Computed values

Ru(C₆H₆)(ads) → Ru(ads) + C₆H₆(ads) on Ru(0001) / RPBE//rev-vdW-DF2 (remark: DFT didn't follow the whole path) / energy barrier for the surface reaction from the adsorbed initial state 1.38 eV
surface reaction TiI₂* + H* → TiI* + HI* on the Al-terminated Al₃Ti(110) surface / RPBE//rev-vdW-DF2 (remark: this method puts whole depositions too far uphill) / surface reaction energy ΔE, each adsorbate in its own cell 1.61 eV
N occupying the oxygen site in amorphous 1:1:2 In-Ga-Zn oxide, 3-fold O site, pre-defect distances 1.84/1.88 Å to Ga and 1.97 Å to Zn / HISS (remark: a learned potential made the glass; not checked against measurements, and a related check on crystals missed; one site in one model) / energy change on filling the oxygen vacancy from ½N₂ (charge 0 before and -1 after, Fermi level at the conduction band edge, negative if favourable) -0.94 eV / energy change on filling the oxygen vacancy from ½N₂ (charge +2 before and -1 after, Fermi level at the conduction band edge, negative if favourable) -0.73 eV
β-gallium(III) oxide, arsenic substituting for oxygen, O site in a shell of 3 Ga, mean radius 1.87 Å, charge states +1 and 0 with net moments of 0 μB and 1 μB respectively, the 0 state being metastable / r²SCAN (remark: one charge is never the lowest (negative U); such energies were too low in their lab check) / vertical absorption energy for exciting an electron from the defect at charge 0 to the conduction band 1.90 eV
a shorted capacitor of wurtzite Al0.67Sc0.33N (0001) between Nb(110) electrodes, 8 cation planes thick, ordered alloy with zigzag chains of the rarer cation, bcc Nb strained to fit the film, abrupt single-domain model, at the interface that the polarization points toward / r²SCAN+rVV10 (remark: not checked against measurements; the electrode is strained by up to 5.1%) / distance between the film's outermost cation plane and the first electrode plane 2.41 angstrom / interface-plane rumpling on the electrode side 0.49 angstrom / net Bader charge on the half of the electrode adjacent to the interface -0.35 e/nm² / Bader atomic charge averaged over the film's outermost N atoms -2.23 e / maximum N–cation rumpling at the film's termination (positive for N outward) -0.39 angstrom
dissociative ionization of gaseous GaBr₃(CO) to GaBr₃⁺ + CO + 2e⁻ by electron impact / r²SCAN-D4//ωB97X-D3(BJ) (remark: not checked against measurements) / thermochemical threshold at 0 K 10.51 eV
AlN(101̄0), initially unterminated, after 4.3 N/nm² were exchanged for 3 Cl each, removal of one surface atom as AlCl3(g), cell area 0.93 nm² / RPBE//r²SCAN+rVV10 (remark: not checked against measurements; a rebuilt layer, which a real surface needn't reach; an upper bound) / removal energy at the easiest site found, with any ligands taken from the surface -0.08 eV
gaseous pyridine, C atom (bonded to H, N and C; one of 2 alike), isolated-molecule calculation / RPBE ΔSCF on r²SCAN+rVV10 geometries / vacuum-referenced C 1s core-level binding energy calibrated against one experimental peak 291.21 eV / C 1s core-level shift with respect to C bound to 4 H atoms in gaseous CH₄ 0.37 eV
C54-TiSi₂(111), Si-terminated: cyclo[CH₂CH₂CH₂CH₂CH]* → cyclo[CH₂CH₂CH₂CHCH]* + H* / r²SCAN+rVV10//rev-vdW-DF2 (remark: the same calculation in rev-vdW-DF2 missed its lab check) / energy barrier for the surface reaction from the adsorbed initial state 1.35 eV
MFM capacitor at V = 0 (film: Pca21 Hf₀.₅Zr₀.₅O₂ (001), both electrodes: TiB₂ (0001) with Ti termination), 8 cation layers thick, ordered alloy, AlB₂-type TiB₂ strained to match the film, abrupt interfaces, single domain, polarization relative to cubic fluorite / TASK on r²SCAN+rVV10 geometries (remark: not checked against measurements; a band edge is near the Fermi level in r2SCAN+rVV10, so carriers may spill into the film) / out-of-plane electric field E_z inside the film (negative if antiparallel to P) -5.1 MV/cm
gaseous NiCl2(SMe2) / ωB97M-V//PBE0-D3(BJ) / ground-state 2S+1 3
In_5 on α-cristobalite SiO₂(101) with 4.9 F/nm², lowest-energy isomer identified, without surface reaction / r²SCAN+rVV10 (remark: this method missed its lab check) / E_b = [n E_adatom/slab − E_cluster/slab − (n − 1) E_slab]/n 1.22 eV / energy to remove one atom from the cluster as an isolated adatom 1.68 eV / binding energy per atom relative to free atoms (positive = bound) 1.51 eV
cubic copper (Cu) (Fm3̄m), Mo substituting for Cu at the (111) coherent twin boundary / RPBE on r²SCAN geometries (remark: not checked against measurements) / ΔE_seg (site adjacent to the fault plane, nearest position, negative = segregation favored) 0.065 eV / minimum segregation energy among sites near the fault, negative if attractive -0.004 eV
the gas-phase dissociative ionization e⁻ + GeHFCl2 → GeHFCl + Cl⁺ + 2 e⁻ / PBE0-D3(BJ)//ωB97X-D3(BJ) (remark: not checked against measurements) / thermochemical threshold at 0 K 16.96 eV
GaN capped with SiO₂ on its polar surfaces, Ga atom (bonded to 3 N at 1.93 to 1.94 Å; 2.0 Å from the defect's centre; 5.9 Å into the GaN from the interface at the Ga face (0001) of GaN) at an N vacancy (charge +1; 5.9 Å into the GaN from the interface at the N face (000-1) of GaN) in a stack / HSE06 ΔSCF (remark: atoms' shifts narrowly missed their lab check; one small model of the interface) / Ga 2p core-level shift (CLS) from the mean binding energy inside the GaN in the absence of the defect 0.67 eV
alpha-germanium monotelluride, titanium substituting for germanium / r²SCAN+rVV10 with HSE06 band edges (remark: a charge may not be stable; this method missed its lab check) / most positive stable charge state 2 e